Computed values

Crystal  System  Theory  Remark  Zr 3d5/2 chemical shift referenced to the substrate's own Zr 3d5/2 line [eV]
hydroxylated monoclinic ZrO$_2$(-111) surface (4.5 bridging OH/nm²)  surface Zr atom (bonded to 6 O, and to N of the adsorbate; 1.5 Å below the adsorbate-free surface's top heavy atom; one of 2 alike) beside the adsorbed product of the step O-Zr(NMe2)3* + O3 → O-Zr(NMe2)2(NMeCH2-OOOH)* (earlier: Zr(NMe2)4 binds at O-H and loses NMe2 as HNMe2), coverage 0.75 × 10¹⁴ cm⁻²  PBEsol ΔSCF on r2SCAN+rVV10 geometries  its lab check passed, but had no case like this; the product may have lower forms; less sure for a transition metal in a compound  -0.08